- hexagonal LuNi5 [P6/mmm, #191]: DFT-r2SCAN density 10.04 g/cm³, energy above competing phases -18 meV/atom, cohesive energy 4.90 eV/atom, states at Fermi level 0.72 per eV per atom
- tetragonal Hf2Pd3 [I4/mmm, #139]: DFT-r2SCAN density 12.92 g/cm³, cohesive energy 5.78 eV/atom, states at Fermi level 0.458 per eV per atom